At the harmonic transition-state theory on rev-vdW-DF2 level, the reaction Ru(cymene)(tmm)* + O* → Ru(cyclo[C(C(CH3)2)CHCHC(CH3)CHCH])(tmm)* + OH* on Ru(0001) (cymene: p-cymene, tmm: trimethylenemethane) (remark: this method missed its lab check on barriers; an adsorbate's ring lies on the surface, and has nearly left its metal; only an estimate, as no saddle converged) shows a log10 kb (s⁻¹ per site, unit coverages) at 300 °C of -19.5.
At the harmonic transition-state theory on RPBE//rev-vdW-DF2 level, the elementary step hfac* + CH3OH* → H(hfac)* + CH3O* over Rh(100) (Hhfac: hexafluoroacetylacetone (enol), hfac: hexafluoroacetylacetonate) shows a log10 kb (s⁻¹ per site, unit coverages) at 300 °C of 10.1.